- RuMoWO₉ (P4mm): TPSS average volume per atom 13.8 Å^3/atom
- SnTiSr₂O₆ (Fm3̄m), in the Sr₂ZrSnO₆ lattice: DFT-PBEsol mean distance to the closest neighbouring atom 2.187 Å, average distance from the Ti site to its 6 nearest neighbors 1.997 Å
- Sc₃SbSe₃Te₃ (Cm): DFT-PBEsol density ρ 5.402 g/cm³, mean distance to the closest neighbouring atom 2.727 Å, length of lattice vector a 19.84 Å, unit-cell edge length b 3.960 Å, c lattice constant 6.915 Å, lattice angle β of the conventional cell 97.44 deg
- zincblende GaN (F4̄3m): HSE06+D3(BJ) calculated minimum direct band gap 2.797 eV; vs experiment: band gap = 3.3 eV (zincblende, 0 K, direct)
- IrPtGe2 (Pmn21), +1.6% biaxial strain in the (001) plane: DFT-PBEsol mean density of states in a window of roughly ±0.2 eV centred on EF 0.164 states/eV per atom, strain-induced change in total energy 7.266 meV atom⁻¹, average in-plane stress (tensile positive) 4.628 GPa
- ScHf4N5 (I4/m), -1% uniaxial strain along [110]: DFT-PBE average volume per atom 11.5 Å^3/atom
- AlGa₃N₂P₂ (Cm), -2.4% strain applied along the [010] axis: r2SCAN+rVV10 mean density of states in a window of roughly ±0.2 eV centred on EF 0.035 states/eV per atom
- Hg₂CaAs₂ (I4/mmm): DFT-PBEsol density ρ 7.917 g/cm³, mean distance to the closest neighbouring atom 2.713 Å, length of lattice vector a 4.020 Å, c lattice constant 15.34 Å, average distance from the Ca site to its 16 nearest neighbors 3.630 Å